At the RPBE level, the Al vacancy on Al-terminated fluorite AuAl2(111) (ideal cut, lowest-energy termination) (remark: the same calculation in r2SCAN missed its lab check on pure metals' adatoms; this ideal face wouldn't be stable in equilibrium) shows a hopping barrier of 0.72 eV. At the DFT-r2SCAN level, α-ThSi2-type calcium disilicide (r2SCAN lattice parameters and atomic positions) shows a ballistic conductance per unit area across the (001) plane of 0.255 ×10¹⁵ S/m², a ballistic conductance per unit area across the (100) plane of 0.358 ×10¹⁵ S/m², a ballistic conductance per unit area across the (110) plane of 0.395 ×10¹⁵ S/m², a ballistic conductance per unit area across the (101) plane of 0.352 ×10¹⁵ S/m² and a ballistic conductance per unit area across the (111) plane of 0.392 ×10¹⁵ S/m². According to r2SCAN+rVV10, pseudomorphic iron on ruthenium (0001) (3-ML overlayer) has a WF of 4.60 eV, a closest film–substrate contact to Ru, first film layer of 2.59 Å, a Bader charge per atom in the first layer of 0.18 e, an abs(m_s) per atom in the topmost layer, Hirshfeld partitioning of 3.05 μB and a d-band center of the top layer relative to the Fermi level of -1.31 eV. At the harmonic transition-state theory on optB88-vdW//rev-vdW-DF2 level, the surface reaction SiH3OH_ads → SiH3_ads + OH_ads on Mo3Si(110), Si termination (remark: the same calculation in rev-vdW-DF2 missed its lab check on barriers) shows a log10 k_fwd (s⁻¹) at 200 °C of 9.1, a log10 k_fwd (s⁻¹) at 300 °C of 9.7, a log10 k_fwd (s⁻¹) at 400 °C of 10.2, a log₁₀(k_−1/s⁻¹), reverse step, per site with θ = 1 for each reacting adsorbate, T = 300 °C of 11.1 and a common logarithm of the reaction probability per molecule striking the surface from the gas at 300 °C of 0.0. According to rev-vdW-DF2, CH3NCCH2 adsorbed on Ru/Si-terminated CsCl-type RuSi(110) (remark: this method missed its lab check on binding energies) has a G_ads (harmonic), 10 Pa, 200 °C of -0.35 eV, a G_ads (harmonic), 10 Pa, 300 °C of -0.05 eV and a G_ads (harmonic), 10 Pa, 400 °C of 0.25 eV. At the HSE06 ΔSCF level, the mean line of the regular O atoms inside the amorphous SiO2 on the channel's upper face in a stack of Si(001)/SiO2/ZrO2 stack (remark: one small model of the interface) shows an O 1s BE (vs. Si VBM, calibrated to one measured peak) of 531.94 eV. According to HISS, a N interstitial defect in monoclinic hafnium(IV) oxide (space group P2_1/c, no. 14) (spin magnetic moments of 1 and 0 μB in charge states +2 and +1, respectively) (remark: the host also self-traps holes; such barriers missed their lab check, and real ones can be far lower) has a classical hole capture barrier at charge +1 from the configuration coordinate diagram of 0.08 eV and a ΔE_b for h⁺ capture (Marcus), initial charge state +1 of 0.04 eV. According to ωB97M-V/SMD//B3LYP-D4, the Zn-O bond-breaking reaction between NH3 and Zn(OH)(H2O)2-OZn(OH)(H2O)2 in water (model cluster for oxides of In, Ga, Zn or Sn, including IGZO and ITO) (3 added explicit waters, c(etchant) = 1 mol/L, via initial addition of the new group to the metal) (remark: this method missed its lab check; includes the metal's uptake of water; the metal may hold too few waters; forms with a further bridge, which can be much lower, were left out) has a G(reactant complex) − G(separated reactants) at 25 °C of 0.3 kJ/mol, a free energy of the Zn–N bond-forming transition state TS1 relative to the isolated reactants at 25 °C of 17.2 kJ/mol, a Gibbs energy with respect to the infinitely separated reactants of the intermediate with the bond intact and a new group other than water coordinated to the metal at 25 °C of -32.0 kJ/mol, a ΔG of TS2 vs. separated reactants (Zn–O cleavage, 25 °C) of 4.1 kJ/mol and a relative free energy of the product complex (PC) at 25 °C, with the sum of the isolated reactants set to zero of -17.0 kJ/mol. According to DFT-HSE06, a N interstitial defect in monoclinic zirconium(IV) oxide (space group P2_1/c, no. 14) (charge -2, spin 1/2, about C1 symmetry, nucleus: O with 3 Zr at 2.05 to 2.19 Å and 1 N at 2.20 Å, 2.2 Å from the atom with the most spin) (remark: this charge is never the stable one) has a ¹⁷O HFC principal value A_ii (lowest in magnitude) of -15.2 MHz, an intermediate-magnitude principal value of the ¹⁷O hyperfine tensor of -15.6 MHz, a ¹⁷O principal hyperfine coupling constant (largest in magnitude) of -103 MHz and a core-polarisation term of the isotropic ¹⁷O HFCC of 25.2 MHz. According to r2SCAN+rVV10, the reaction 1/2 N2(g) → N(surface) on N/RuAl(110) with 1.0 N atoms nm⁻² adsorbed on the originally clean surface (surface area of 1.00 nm² per cell) (remark: this method missed its lab check; r2SCAN+rVV10's magnetism here may be an artefact) has a mean energy of reaction for building up this coverage from zero of -0.98 eV. According to ωB97M-V/SMD//B3LYP-D4, the second transition state in the aqueous cleavage of the Si-N bond of Si(OH)-NH at a corner of the cage Si4(NH)6, whose other corners bear H (a cluster model of silicon nitride) by OH⁻ (3 further explicit waters, etchant at 1 mol/L, associative path; at this point: Si-N breaks and 2 H transfers) has a Wiberg bond order between the central Si and the leaving N of 0.45, an IAO net charge q(Si) of the central atom of 1.73 e and a leaving-nitrogen IAO charge of -1.08 e. According to RPBE on rescaled r2SCAN geometries, a freestanding [10-10]-oriented nanowire, 0.46 nm in diameter, of TaN (tantalum(III) nitride) (space group P-6m2, no. 187) (wire stoichiometry Ta4N4, 8 atoms in the 1D unit cell, temperature 300 K, axial current flow) (remark: not checked against measurements; partly reconstructed from the ideal cut) has a Sharvin conductance at a Fermi-level offset of -0.2 eV of 0.0305 G₀, a Sharvin conductance at a Fermi-level offset of -0.1 eV of 0.0007 G₀, a Sharvin conductance at a Fermi-level offset of +0.1 eV of 0.0014 G₀ and a Sharvin conductance at a Fermi-level offset of +0.2 eV of 0.0630 G₀. At the transition-state theory on r2SCAN+rVV10 level, the reaction Zr-O-H* + HfCl4 → Zr-O-HfCl3* + HCl (next cycle's ligand exchange; following O-H* + ZrCl4 → O-ZrCl3* + HCl and then O-ZrCl3* + H2O → O-ZrCl2(OH)* + HCl and then O-ZrCl2(OH)* + H2O → O-ZrCl(OH)2* + HCl and then O-ZrCl(OH)2* + H2O → O-Zr(OH)3* + HCl; the grafted Zr is bonded to one O and one OH of the surface) on silanol-terminated SiO2(101) in the α-cristobalite structure, α_OH = 4.9 OH/nm² (single silanols only) (A = 1.63 nm² per surface cell) (remark: this method missed its lab check on barriers; a lower path may exist; the products lie above the transition state) shows a log10(k/s⁻¹) from the adsorbed state at 100 °C of -2.7, a log10(k/s⁻¹) from the adsorbed state at 200 °C of 0.7, a log10(k/s⁻¹) from the adsorbed state at 300 °C of 2.8 and a log10(k/s⁻¹) from the adsorbed state at 400 °C of 4.3. At the ωB97X-D3(BJ) level, gas-phase ligand exchange between In(CH3)3 and SiCl4 to form In(CH3)2Cl and SiCl3CH3 shows an entropy of the singlet transition state relative to the separated reactants at 298 K and 1 bar of -189.8 J/(mol K) and a ΔZPVE from the separated reactants to the singlet TS of 7.6 kJ/mol. According to HSE06 ΔSCF on r2SCAN geometries, a metal with a share of the trapped electrons at an O vacancy (charge 0) in amorphous In-Zn mixed oxide with a molar In-to-Zn ratio of 5:1 (remark: not checked against measurements; a learned potential made the glass; most sites may ionize in a larger cell; some sites aren't minima in HSE06; some sites include a lasting rearrangement of the glass) has an In 3d ⟨ΔE_b⟩ over 10 In sites (zero at the mean In binding energy of the film without defects) of -0.41 eV, a min. ΔBE(In 3d) (10 In sites, vs. mean In BE of the defect-free film) of -0.82 eV, a ΔBE(In 3d) relative to the In mean in the defect-free film (max of 10 In sites) of 0.36 eV, a site-to-site variation (1σ) in the In 3d core-level shift across the 10 sites where the atom in question is In of 0.36 eV, an In 3d BE shift vs. the defect-free film's In mean (average of the 3 sites with 3 O as bonded neighbors) of -0.36 eV and an In 3d BE shift vs. the defect-free film's In mean (average of the 3 sites with 4 O as bonded neighbors) of -0.32 eV. According to r2SCAN on HSE06 geometries, Pd on Si's site in diamond cubic Si (space group Fd-3m) (charge +1, spin 1/2, about C3v symmetry) has a combined contribution of all palladium atoms to the net spin magnetisation of 0.18 electrons and a combined contribution of all silicon atoms to the net spin magnetisation of 0.82 electrons. At the HSE06-D3(BJ)//r2SCAN+rVV10 level, the reaction SiH3CH3(g) → SiH2CH3* + H* (dissociative adsorption; SiH2CH3 goes to the Ge atom and H to the Si atom) at neighbouring atoms of two dimers in one row (bare Si and bare Ge) on clean Si(001)-(2×1) surface (A = 2.36 nm² per surface cell) (remark: not checked against measurements) shows an adsorption energy of the reactant before it reacts (negative values mean binding) of -0.67 eV. According to HSE06 ΔSCF on r2SCAN geometries, an In atom (with a share of the trapped electrons; neighbours O at 2.12, 2.16, 2.17, 2.20 and 2.47 Å; nearest metal Ga at 2.77 Å; 3.69 Å from the defect) at an O vacancy holding one H (charge -1; as H on metal; the missing O was bonded to 3 In and 1 Ga; nearest metals In at 2.1 Å, Ga at 2.2 Å, In at 2.5 Å, In at 2.7 Å and In at 3.7 Å) in amorphous In-Ga mixed oxide with a molar In-to-Ga ratio of 3:1 (remark: not checked against measurements; a learned potential made the glass; it may ionize in a larger cell; metals trap two of the electrons, and in HSE06 such forms are almost never as stable as charge +1; without the cell's charged background, about 0.2 eV higher per unit of positive charge) has an In 3d core-level binding energy shift relative to the In average in the defect-free film of -0.71 eV. According to ωB97M-V//ωB97X-D3(BJ), the gas-phase dissociation BH2(SiMe3)⁺ (rearranged) → BH(SiMe3) + H⁺ (remark: not checked against measurements) has a dissociation energy at 0 K of 9.49 eV. At the r2SCAN+rVV10 level, wz-AlN:Mg,Ti with 8.33% Mg and 8.33% Ti as percentages of all cation sites ((0001)-oriented film at -2% biaxial strain, single Al40Mg4Ti4N48 special quasirandom structure) shows a CN_eff(N) of 3.9 and a mean N bond length of 1.884 Å. According to r2SCAN+rVV10, single Ti adatom on a free-standing pristine GaS monolayer (remark: not checked against measurements; the highest hop lies on one face, not in the crossing; a lower state that displaces an atom of the sheet isn't counted) has an energy barrier for passing through the monolayer from its lowest-energy site of 0.82 eV. At the RPBE-D3//r2SCAN+rVV10 level, Si2Cl6 adsorption on hydroxylated hexagonal La2O3(0001), OH coverage 10.0 nm⁻² (non-dissociative adsorption, θ = 0.83 nm⁻²) (remark: not checked against measurements; one of several forms of this termination; the surface is metastable, as it has a lower form; at best metastable, as a reacted form is lower in r2SCAN+rVV10; a bond of the surface opens) shows an adsorption energy, negative when adsorption is favourable of -2.39 eV. At the r2SCAN-D4//ωB97X-D3(BJ) level, gaseous Hf(OH)3 (name: trihydroxohafnium) (remark: not checked against measurements) shows a vertical IP of 6.76 eV, an ionization energy (adiabatic) of 6.46 eV, an electron affinity (vertical) of 0.14 eV, an adiabatic electron affinity of 0.34 eV and an E(neutral) − E(anion) at the anion's equilibrium geometry of 0.97 eV. According to harmonic transition-state theory on r2SCAN+rVV10//rev-vdW-DF2, AlH(CH3)F(ads) → Al(CH3)F(ads) + H(ads) on IrAl(110) with mixed Al/Ir termination (remark: the same calculation in rev-vdW-DF2 missed its lab check on barriers; a bond is so stretched that an adsorbate may be little more than its pieces; no saddle was found on the path) has a log10 k_fwd (s⁻¹) at 200 °C of 11.2, a log10 k_fwd (s⁻¹) at 300 °C of 11.7 and a log10 k_fwd (s⁻¹) at 400 °C of 12.0. At the TASK level, hydrogen interstitial close to the amorphous HfO2/amorphous Al2O3 interface (amorphous Al2O3 layer, 4.6 Å away from interface 2, bonded to 1 oxygen when the charge is +1 and to 2 aluminum when it is -1) (remark: one site in one model; the same calculation in HSE06 missed its lab check) shows an effective Hubbard correlation energy U of the defect at charge 0 of -3.26 eV. At the ωB97M-V/SMD//B3LYP-D4 level, the aqueous cleavage of the Si-O bond of SiF3-OSi(OH)3 (a cluster model of SiO2) by HF with H3PO4 (3 further explicit waters, etchant at 1 mol/L, its parts already together, associative path) (remark: this method missed its lab check; the change with temperature is unreliable) shows a Gibbs energy of activation at 80 °C taken as the largest increase from the reactants or any preceding minimum of 47.4 kJ/mol, a log10 of the reaction rate per bond in 1/s from the Eyring equation at 80 °C with the preassociated etchant complex at 1 M of 5.9, a Gibbs energy of activation at 160 °C taken as the largest increase from the reactants or any preceding minimum of 66.1 kJ/mol and a log10 of the reaction rate per bond in 1/s from the Eyring equation at 160 °C with the preassociated etchant complex at 1 M of 5.0. At the DD-RSH-CAM level, a Ni interstitial defect in GaAl7N8 (space group Cm, no. 8) (alloy with an ordered atomic arrangement) (remark: a lower state may be missing; a charge may not be stable; this method missed its lab check) shows a q_min (lowest stable charge state) of -2 e. At the DFT-HSE06 level, a Fe-for-Ga substitution in GaP (gallium monophosphide) (remark: this method missed its lab check) shows a highest thermodynamically stable charge state of 0.00 e. At the r2SCAN+rVV10 level, a wurtzite-phase GaN(0001) layer between two tungsten (110) contacts held at the same potential (8 cation planes thick, bcc W strained to fit the film, single domain) (remark: the same calculation in HSE06 missed its lab check; an interface reacted; a band edge is near the Fermi level in r2SCAN+rVV10, so carriers may spill into the film; in GaN, electron barriers came out too high and hole barriers too low) shows an n-type SBH (polarization away from the interface) of 0.28 eV, an n-type SBH (polarization into the interface) of 1.35 eV, a Schottky barrier for holes Φ_Bp (P away from the contact) of 2.02 eV and a hole SBH at the interface on the head side of the polarization vector of 0.95 eV. At the rev-vdW-DF2 with HSE06 band edges level, B on Ga's site in CuAu-ordered GaAlAs2 (space group P-4m2) (an ordered alloy, with the pure elements as reservoirs) (remark: not checked against measurements) shows a formation energy (E_F = E_g/2) of 1.41 eV and a stable charge state q at midgap E_F of 0.00 e. According to DFT-HSE06, vanadium aluminium carbide MAX phase (remark: not checked against measurements; this method has a lower state, which isn't used) has a ballistic conductance per unit area across the (0001) plane of 0.321 ×10¹⁵ S/m², a ballistic conductance per unit area across the (10-10) plane of 0.767 ×10¹⁵ S/m², a ballistic conductance per unit area across the (11-20) plane of 0.766 ×10¹⁵ S/m², a ballistic conductance per unit area across the (10-11) plane of 0.757 ×10¹⁵ S/m² and a ballistic conductance per area, mean over all planes of 0.652 ×10¹⁵ S/m². According to RPBE, a Ru substitutional in Au (gold) (remark: the same calculation in PBEsol missed its lab check) has a relaxation volume ΔV_rel of -4.4 Å3, a dE_f/dε for biaxial strain in the (111) plane, tension positive of 19 meV/% and a formation energy change per unit tensile strain under [100] uniaxial stress of 3 meV/%.